Calculated properties

With PET-OMAD-S (machine-learned potential), we obtain for ordered GaTe0.25Se0.25S0.5 (space group Fmm2) (uniaxially strained by -1.5% along [001]) a strain energy of 0.318 meV per atom and an applied uniaxial stress (σ > 0 for tension) of -0.389 GPa. Calculations on Hf2TiVO8 (space group Cm) with mBJ yield a magnetization M of 0.1 μB/atom.